| formula | system | theory | remark | initial-state O 1s core-level binding energy shift relative to the O average in the defect-free film [eV] | initial-state O 1s core-level binding energy shift relative to the same atom in the defect-free structure [eV] |
|---|---|---|---|---|---|
| low-density amorphous InGaZnO<sub>4</sub> (4.75 g/cm³) | O atom (bonded to 1 In and 2 Ga; 2.83 Å from the defect) at an O vacancy holding one H (charge +1; as H on metal; the missing O was bonded to 2 In, 1 Ga and 1 Zn; nearest metals Zn at 2.1 Å, Ga at 2.2 Å, In at 2.6 Å, In at 2.7 Å and Ga at 3.3 Å) | r2SCAN | not checked against measurements; a learned potential made the glass; without the cell's charged background, about 0.2 eV higher per unit of positive charge; with the core hole its sign may differ | -0.03 | -0.09 |